Computed values

When Hf at the Ta position (next to 6 N) in Ta<sub>2</sub>Nb<sub>4</sub>CN<sub>5</sub> [Pmm2] (1 of 8 replaced) is calculated with PBEsol, the density of states within about 0.4 eV of the Fermi energy is 0.341 states/eV per atom.